DFT results

| Compound | Symmetry | System | Method | Remark | Result |
|---|---|---|---|---|---|
| otherwise H-covered Si(110) | - | band of the symmetric Si-Cl stretch of Cl bonded to Si (one mode per cell) at the reacting site after the step SiH2Cl2(g) → SiHCl2* + H* (at two bonded surface atoms (bare Ge and bare Ge)), 1.3 nm² cell | rev-vdW-DF2 | the product may have lower forms | harmonic frequency 494 cm⁻¹ |
| α-quartz SiO2 | P3221 | P on Si's site next to a vacancy of Si, charge -3, C1 symmetry, local vibrational mode: the highest of 2 found about its light atoms, mainly a stretch of O-P | HSE06 at r2SCAN's lattice | its lab check passed, but had no case like this; further local modes may be missing | harmonic vibrational frequency 1365 cm⁻¹ |
| β-silicon nitride | - | pair made of Ti replacing Si and B replacing Si, charge -1, Cs symmetry, local vibrational mode: the highest of 3, mostly of atoms other than the defect's B, in a phonon gap | r²SCAN | its lab check passed, but had no case like this | harmonic vibrational frequency 794 cm⁻¹; mode wavenumber in the harmonic approximation (defect B as B-10 rather than B-11) 795 cm⁻¹; harmonic vibrational frequency with one ¹⁴N atom 1.67 Å from the defect's B replaced by ¹⁵N 785 cm⁻¹ |
| 4H-silicon carbide | P6<sub>3</sub>mc, no. 186 | pair made of interstitial O and F replacing C, 4H polytype, charge +1, Cs symmetry, local vibrational mode: the only one, an asymmetric Si-O-Si stretch | r²SCAN | - | harmonic vibrational frequency 1039 cm⁻¹; ¹⁸O-labelled mode wavenumber in the harmonic approximation (label replacing the ¹⁶O of the defect) 998 cm⁻¹ |